Computed values

evGW0@r²SCAN run on SrCd2PbTeSe3 [Pm, #6] finished: theoretical direct band gap = 2.370 eV